[WC] B20 RuGe [P213], Cl substituting for Ge, 25% Cl (remark: doubtful: a missing or small moment may come from starting with too little spin, or none): total spin magnetic moment of the cell = 0.001 μ_B, maximum local spin moment = 0.000 μ_B
[LDA+U] triclinic K2MgH4Cr2O10 [P-1, #2], arsenic substitutional on oxygen (site 3 of 5), 1/20 substitution: total spin magnetic moment of the cell = 1.001 μ_B, maximum local spin moment = 0.276 μ_B
[GGA-PBEsol] tetragonal TlKTe2 [I4/mcm, #140], arsenic substitutional on tellurium, 1/16 substitution: total spin magnetic moment of the cell = 1 μ_B, maximum local spin moment = 0.385 μ_B
[r2SCAN+D3(BJ)] monoclinic Ga4In4Se7Te [Pm, #6], lead substitutional on indium (site 1 of 4), x_Pb = 12.5% (remark: doubtful): total spin magnetic moment of the cell = 0.185 μ_B, maximum local spin moment = 0.033 μ_B